Simulation summary

Formula & Case & Theory & Remark & Segregation energy at the most stable site, relative to a substitutional site in bulk WSi$_{2}$ (negative = favorable segregation) [eV] \\
\hline
substitutional Ni on Si sites at the (114)[1-10] symmetric tilt grain boundary of C11b-WSi$_{2}$ & one solute atom per 0.82 nm² & RPBE & not checked against measurements & -1.67 \\